First-principles data

Crystal  Space group  Case  Method  Lowest zone-center optical phonon frequency (negative if imaginary) [cm^-1]
LiYCl₄  No. 12  -1% uniaxial strain along [010]  r²SCAN+D3(BJ)  71.35